DFT results

| Formula | Theory | Remark | Result |
|---|---|---|---|
| amorphous 43.9Ta2O5·40.3TiO2·15.8HfO2 | r2SCAN+rVV10 | a learned potential made the glass | harmonic specific heat at 100 K 0.140 kJ/(kg K); harmonic specific heat at 150 K 0.209 kJ/(kg K); harmonic specific heat at 200 K 0.264 kJ/(kg K); harmonic specific heat at 250 K 0.305 kJ/(kg K); harmonic specific heat at 300 K 0.336 kJ/(kg K); harmonic specific heat at 400 K 0.378 kJ/(kg K) |
| a-Ge13Si18Te22Se47 | r2SCAN+rVV10 | a learned potential made the glass | harmonic specific heat at 500 K 0.303 kJ/(kg K); harmonic specific heat at 600 K 0.306 kJ/(kg K) |
| Ni32Fe30Ta20P18 amorphous alloy | r²SCAN | a learned potential made the glass | harmonic specific heat at 100 K 0.179 kJ/(kg K); harmonic specific heat at 150 K 0.236 kJ/(kg K); harmonic specific heat at 200 K 0.267 kJ/(kg K); harmonic specific heat at 250 K 0.284 kJ/(kg K); harmonic specific heat at 300 K 0.295 kJ/(kg K); harmonic specific heat at 400 K 0.306 kJ/(kg K) |
| a-Sb19Se47S34 | r2SCAN+rVV10 | a learned potential made the glass | harmonic specific heat at 100 K 0.236 kJ/(kg K); harmonic specific heat at 150 K 0.282 kJ/(kg K); harmonic specific heat at 200 K 0.306 kJ/(kg K); harmonic specific heat at 250 K 0.320 kJ/(kg K); harmonic specific heat at 300 K 0.328 kJ/(kg K); harmonic specific heat at 400 K 0.338 kJ/(kg K) |